Simulation summary

| compound | symmetry | system | functional | remark | result |
|---|---|---|---|---|---|
| zircon-type GdAsO4 | - | - | SOGGA | - | maximum spin magnetic moment on a single atom 6.793 Bohr magnetons |
| Sn2Te5 | C2/m | - | GGA-PBEsol | - | lowest q = 0 optical phonon frequency ν_opt (minus sign if imaginary) 25.70 cm^-1 |
| Ag2ZnSiO4 | I-42m | - | GGA-PBEsol | without LO-TO splitting | highest phonon wavenumber at q = 0 (without LO–TO splitting) 855 cm^-1 |
| ZnV2O6 | Amm2 | +2% biaxial strain in the (001) plane, other dimensions held | GGA-PBEsol | - | strain energy 7.297 meV/atom; average in-plane normal stress (+ tensile, − compressive) 3.800 GPa |